Simulation summary

compound; space group; system; method; remark; result
low-cristobalite SiO2 (101) facet terminated by single silanols at 4.9/nm²; -; "C atom (in C8H19MoN2S; bonded to N and 3 C; one of 2 alike) of the adsorbed product of the step O-Mo(NtBu)2(NMe2)* + H2S → O-Mo(NtBu)2(SH)* + HNMe2 (earlier: Mo(NtBu)2(NMe2)2 binds at O-H and loses NMe2 as HNMe2), at a coverage of 0.61/nm²"; HSE06 ΔSCF on r²SCAN+rVV10 geometries; "its lab check passed, but had no case like this; the product may have lower forms"; EB(C 1s) (adsorbate-free surface E_vac = 0, calibrated to one experimental line) 291.42 eV
4H-SiC; -; Os-on-Si substitution, 4H polytype, charge +1, spin 1/2, on the quasi-cubic site of Si, about Cs symmetry, nucleus: Si with 4 C at 1.87 to 1.91 Å, 3.09 Å from the atom with the most spin, mean of 2 alike; PBEsol on HSE06 geometries; the isotropic part lacks core polarization; "isotropic hyperfine constant a(²⁹Si) -36.5 MHz; ²⁹Si dipolar hyperfine coupling T (A∥ = a_iso + 2T) -3.95 MHz"
amorphous ternary oxide containing indium and zinc in a mole ratio of 1 to 3; -; "In atom (bonded to 6 O; 3.65 Å from the defect) at interstitial H (charge -1; as H on metal; nearest metals Zn at 1.6 Å, Zn at 2.4 Å, Zn at 2.4 Å, Zn at 2.7 Å and Zn at 3.2 Å)"; DFT (r2SCAN); "such values missed their lab check, which had only other elements; a learned potential made the glass; usually not the lowest form at this charge; includes a lasting rearrangement of the glass"; "¹¹⁵In NMR quadrupolar coupling parameter C_Q 186 MHz; η (EFG) 0.62"
free-standing TiO2(110) thin film (rutile, P42/mnm, 6 cation layers); -; 2 × 1 lateral cell, no adsorbates, 2 N-for-O substitutions and 1 O vacancy per 38 Å² of cell area, dopants in the outermost cation plane; one-shot HSE06 on r²SCAN+rVV10 orbitals and geometries; "not checked against measurements; the k-mesh can miss a band edge"; "ionization energy (IE) on the side nearer the dopant atoms 7.08 eV; ionisation energy of the far face 7.89 eV"
bare monoclinic ZrO2(-111); -; ordered monolayer of the thiol C6HF5S (R-SH → RS* + H*, R = pentafluorophenyl, H* on a surface anion); optB88-vdW on rev-vdW-DF2 geometries; "not checked against measurements; a small difference, which magnifies errors"; reaction energy per additional molecule as coverage goes from 2.25 to 3.38 nm⁻² (negative if favourable) -1.0 eV
fifth transition state in the aqueous cleavage of the Si-O bond of Si(NH2)(OH)2-OSiH3 (a cluster model of silicon oxynitride) by H3PO4 with H3O⁺; -; "3 further explicit waters, etchant at 1 mol/L, its parts already together, associative path; at this point: H transfer"; B3LYP-D4/C-PCM; -; "Si–O distance to the leaving group 1.831 Å; magnitude of the imaginary frequency ν‡ 432 cm^-1"
zinc-blende GaAs; -; C–Si complex (C_As–Si_Ga), charge 0, C3v symmetry, local vibrational mode: the 2nd highest of 4, 2-fold degenerate; RPBE at r²SCAN's lattice; -; harmonic wavenumber for a supercell of 64 lattice sites with single-k-point sampling 528 cm^-1
Mo1 N1; Pnma; C_i diffusion, kick-out configuration with C in place of N at the energy minimum, taken at the highest saddle for 3D migration, with 2 N and 3 Mo around C; DFT (r2SCAN); -; "lower C vibrational frequency ħω normal to the jump path in a rigid host lattice 51 meV; ħω of C (stiffer of two modes perpendicular to the path, fixed host) 137 meV"
HfO2; Pca21; Sr on Hf's site next to Y on Hf's site, charge 0, spin 1/2, about C1 symmetry, nucleus: Hf with 7 O at 2.02 to 2.25 Å, 4.39 Å from the atom with the most spin; r²SCAN on HSE06 geometries; "a lower, rearranged state exists; the electron may be partly the host's own; the isotropic part lacks core polarization"; "¹⁷⁷Hf isotropic hyperfine parameter a_iso 4.09 MHz; ¹⁷⁷Hf dipolar HFC A_dip (A∥ = A_iso + 2A_dip) 2.71 MHz"
gas-phase reaction RuCp2 + SiCl(OSiH3)3 → RuCpCl + Si(OSiH3)3(cyclo[CHCHCHCHCH]); -; "second reactant: a molecular model of a chloride; surface modeled: silica"; transition-state theory with Eckart tunneling on PBE0-D3(BJ)//ωB97X-D3(BJ); not checked against measurements; "base-10 logarithm of the limiting high-pressure rate constant k∞ in cm³ molecule⁻¹ s⁻¹ at 100 °C -47.2; base-10 logarithm of the limiting high-pressure rate constant k∞ in cm³ molecule⁻¹ s⁻¹ at 200 °C -40.7; base-10 logarithm of the limiting high-pressure rate constant k∞ in cm³ molecule⁻¹ s⁻¹ at 300 °C -36.3; base-10 logarithm of the limiting high-pressure rate constant k∞ in cm³ molecule⁻¹ s⁻¹ at 400 °C -33.2"
B_C with added H near the interface of SiO2 on the 4H polytype of SiC, (11-20) face; -; depth 2.2 Å in 4H-SiC, interface 1; hybrid DFT (HSE06); "one site in one model; includes a wider rearrangement of the stack; the passivant doesn't stay bonded at the defect; its depth differs with its charge; not checked against measurements"; "dissociation energy for release of a free H atom, defect charge q = +3 in both initial and final states 2.55 eV; dissociation energy for release of a free H atom, defect charge q = +2 in both initial and final states 2.51 eV; H binding energy EB w.r.t. the free atom in the p-type limit (EF at the VBM of 4H-SiC, positive means bound) 2.51 eV"
(01-12) InF3 surface; -; reaction In* + 3 F* + Htfac(g) → In vacancy + InF2(tfac)(g) + HF(g) (tfac = trifluoroacetylacetonate) at a top In atom (originally bonded to 6 F), lateral cell area of 1.17 nm²; rev-vdW-DF2//r²SCAN+rVV10; r2SCAN+rVV10 missed its lab check on which materials etch; overall reaction energy per removed atom 3.62 eV